Simulation summary

Task: estimate the M06 result for trigonal In<sub>2</sub>AlP<sub>2</sub>As [P3m1, #156] (-1.5% biaxial strain in the (0001) plane).
Answer: computed bandgap energy 2.19 eV